{"compound": "amorphous SiO2 with 4.1 OH/nm²", "system": "reaction O-H* + HfCl4 → O-HfCl3* + HCl at a full inhibitor layer of 1,2,4-triazole (bound by triazole + OH* → C2H2N3* + H2O; 3.4 per nm²), slab cell with a surface area of 1.45 nm²", "method": "rev-vdW-DF2//r2SCAN+rVV10", "remark": "not checked against measurements; one patch of a glass that a learned potential made; the slab has a lower form", "apparent activation energy relative to the separated reactants [eV]": 1.05, "activation barrier from the adsorbed state [eV]": 2.40, "change in transition-state energy on inhibition, inhibited minus uninhibited, most favourable site on each surface [eV]": 1.52, "energy of the adsorbed products relative to the separated reactants [eV]": 0.65, "overall reaction energy, separated reactants to separated products [eV]": 0.56}